Within r²SCAN, Pd14AuIn (Amm2, #38) is found to have a V/N of 15.4 Å^3/atom. FePd2Pt (P4/mmm, #123) was studied in r²SCAN, where its V/N equals 14.5 Å^3/atom.